Formula, Case, Theory, Mo–I distance (bond broken in the reaction) [Å], Mo–I Mayer BO (bond cleaved in the reaction), H–N distance (bond broken in the reaction) [Å], H–N Mayer BO (bond cleaved in the reaction), Mo–N distance (bond formed in the reaction) [Å], Mayer bond order (MBO) of the Mo–N bond created during the reaction
the reactant complex of the gas-phase protolysis MoI4 + N2H4 → Mo(NH2NH)I3 + HI, triplet, ωB97X-D3(BJ), 2.70, 0.95, 1.02, 0.91, 2.15, 0.98